Computed values

Within r2SCAN meta-GGA, Zr substituting for Hf in HfCoAl2 (P4/mmm) (1 in 8) is found to have a lattice constant a of 2.942 Å, a lattice constant c of 6.916 Å, a mean distance from the doped site to its 12 nearest neighbours of 2.959 Å and a change in volume per atom of 0.227 %.
Within r2SCAN meta-GGA, monoclinic HfSn$_{3}$S$_{6}$Se$_{2}$ (C2/m) is found to have a lattice constant a of 12.82 Å, a lattice constant b of 7.512 Å and a lattice constant c of 7.395 Å.
Ge substituting for Sb (site 2 of 2) in Rb3KAg2Sb2 (Pm) (1 in 8) was studied in r2SCAN meta-GGA, where its lattice constant a equals 6.715 Å, its lattice constant b equals 6.457 Å, its lattice constant c equals 7.008 Å, its mean distance from the doped site to its 2 nearest neighbours equals 2.550 Å and its change in volume per atom equals -0.849 %.
Within r2SCAN meta-GGA, a Ti-for-Ta substitution in orthorhombic TaIrSi (Pnma) (site fraction 1/8) is found to have a lattice constant a of 6.386 Å, a lattice constant b of 3.789 Å, a lattice constant c of 7.262 Å, a mean distance from the doped site to its 15 nearest neighbours of 2.942 Å and a change in volume per atom of -0.195 %.
Within r2SCAN meta-GGA, a Cu-for-Ru substitution in B2 TiRu (Pm-3m) (site fraction 1/16) is found to have a lattice constant a of 3.066 Å, a mean distance from the doped site to its 8 nearest neighbours of 2.655 Å and a change in volume per atom of -0.079 %.
Within GGA-PBEsol, rhombohedral TiNb$_{2}$Mo$_{4}$Al (R-3m) is found to have a lattice constant a of 4.473 Å and a lattice constant c of 21.79 Å.
Within r2SCAN meta-GGA, Mg substituting for Ti (next to 1 C) in Ti3GaC (C2/m) (1 in 18) is found to have a lattice constant a of 10.70 Å, a lattice constant b of 3.109 Å, a lattice constant c of 8.902 Å, a mean distance from the doped site to its nearest neighbour of 2.211 Å and a change in volume per atom of 0.902 %.
Within GGA-PBEsol, As substituting for Si (site 3 of 4) in SnGe5Si2 (P3m1) (25% As) is found to have a lattice constant a of 4.077 Å, a lattice constant c of 26.43 Å, a mean distance from the doped site to its 4 nearest neighbours of 2.467 Å and a change in volume per atom of 1.912 %.